## Ag1 Ca4 Pd1 (P4/mcc)
LDA results
density of states within about 0.4 eV of the Fermi energy: 0.759 states/eV per atom

## Ru1 Sc1 Si1 (P-62m), Ga at the Si position (9-fold site), site fraction 1/9
rMS-RPBEl results
density of states within about 0.4 eV of the Fermi energy: 0.261 states/eV per atom

## Ba2Pd4SnSb3 (C222), Ni substituting for Pd (site 2 of 3), 1 in 12
HSE06 results
density of states within about 0.4 eV of the Fermi energy: 0.426 states/eV per atom

## C1 Co1 La2 Mg1 (P4/mmm), neutral La vacancy, simulation box of 30 atoms
HSE06 results
density of states within about 0.4 eV of the Fermi energy: 0.522 states/eV per atom